Zn$_{2}$SiO$_{4}$ phase II, $\mathrm{In_{Si}}$, 1 in every 4 substituted by r2SCAN meta-GGA (remark: doubtful: it includes the strain energy of another functional's geometry) → substitutional energy 7.13 eV
monoclinic SnGeSi$_{2}$O$_{8}$ (No. 6) by DFT (PBEsol) → lattice parameter a 4.362 Å, lattice constant b 2.870 Å, c 8.894 Å